tetragonal SrAg2Si2(101) slab [I4/mmm]
functional: r²SCAN
E_vac − E_F: 2.4 eV

cubic Ni4H [Pm-3m]
functional: r²SCAN
crystallographic density D_x: 8.84 g/cm3
formation energy with respect to competing phases: 51 meV atom⁻¹
energy of cohesion: 4.14 eV per atom
total DOS at the Fermi energy: 1.18 per eV per atom

orthorhombic Cu3Au13 [Amm2]
functional: r²SCAN
net magnetization: 0.0 μB/atom

rhombohedral ZnInAlS4 [R3m]
functional: r2SCAN+rVV10
wavenumber of the strongest IR band: 403 cm-1
integrated intensity of the strongest infrared band: 761 km/mol per formula unit
volume-normalized sum of all IR mode intensities: 20.11 km/mol per Å³
strength of the most intense infrared absorption line normalised to the summed strength of all lines: 26 %
ω_max(Γ) without LO-TO splitting: 472 cm-1

monoclinic Sc2GeTe4 [C2/m]
functional: r²SCAN
conduction-band density of states effective mass: 0.91 m₀
hole DOS mass: 0.90 m₀
closest approach in energy of the next band to the lowest conduction band in the vicinity of the CBM: 0.42 eV
m*_e along the lightest axis: 0.26 m₀
electron effective mass in the heaviest direction: 0.57 m₀
energy separation between the CBM and the opposite-spin conduction band edge: 0.00 eV

rhombohedral Ru2SeS3 [R-3], temperature: 600, bands: hse06, carriers: electrons, doping: 19
functional: strained cells' levels (r2SCAN, without spin-orbit coupling)
electron deformation potential: 0.5 eV

Cr2Ru [Fd-3m]
functional: PBEsol
theoretical energy band gap: 0.0 eV

brownmillerite-type dicalcium aluminate
functional: r²SCAN
a-axis lattice thermal conductivity at 600 K (r2SCAN, phonon BTE): 2.97 W m-1 K-1
lattice thermal cond. κ_latt ∥ b (T = 600 K, r2SCAN, Boltzmann eq.): 3.23 W m-1 K-1
lattice thermal conductivity κ_L in the c direction at 600 K from the phonon BTE with the r2SCAN functional: 3.53 W m-1 K-1
MFP below which phonons contribute 50% of κ_lat at 600 K (r²SCAN, BTE): 9.2 nm
isotopically pure average lattice thermal conductivity at 600 K (r2SCAN, BTE): 3.25 W m-1 K-1
4-phonon to total scattering rate ratio for heat-carrying modes (phonon BTE, r2SCAN, 600 K): 18.3 %

scheelite zirconium germanate
functional: strained cells' levels (r2SCAN, without spin-orbit coupling)
electron deformation potential: 4.5 eV

monoclinic Mn3Pd7 [C2/m]
functional: r2SCAN+rVV10
E_p,mid/E_p,max of the three principal plasma energies: 0.85
total solar absorptance of a smooth, flat surface: 38 %
visible light transmittance of a film 10 nm thick: 19 %
quasi-static Q_LSPR (−ε_1/ε_2) at 633 nm: 0.00
optical reflectance for 633 nm light: 54 %
633 nm reflectivity contrast between light polarizations: 6 points

Zr8C5 [R-3m], no spin
functional: r²SCAN
shear modulus: 101 GPa
Young's modulus of elasticity: 250 GPa

monoclinic Hf2Ti2C3 [C2/m]
functional: r²SCAN
net magnetization: 0.0 μB/atom

MgTe2O5 [Pbcn]
functional: DD-r2SCANH with spin-orbit coupling
theoretical energy band gap: 4.2 eV

alpha-ZnP2 [P43212]
functional: r²SCAN
crystallographic density D_x: 3.59 g/cm3
formation energy with respect to competing phases: -122 meV atom⁻¹
energy of cohesion: 3.08 eV per atom
experimental value: density 3.51 g/cm³ (tetragonal)

orthorhombic Ti3GaN [Cmcm]
functional: r²SCAN
ΔH_f: -1.2 eV per atom

monoclinic Cu2Al2Te3Se [C2]
functional: r2SCAN+rVV10
net magnetization: 0.0 μB/atom